DFT results

formula & system & functional & d_O-Al (new bond, product) [Å] \\
\hline
α-AlF3(01-12) at its fivefold site & ligand transfer F* + Hacac → acac* + HF, which hands acac to a top Al atom (originally bonded to 5 F), 1.92 nm² cell & r2SCAN+rVV10 & 1.78 \\